When CsLiMgS2 [I-4m2] is calculated with LAK, the hole eff. mass (directional harmonic avg.) is 1.717 mₑ.
We ran hybrid DFT (HSE06) on orthorhombic W<sub>3</sub>Ta [Pmm2] (remark: doubtful) and found that its electronic density of states near the Fermi level (within about 0.2 eV) is 0.564 states/eV per atom.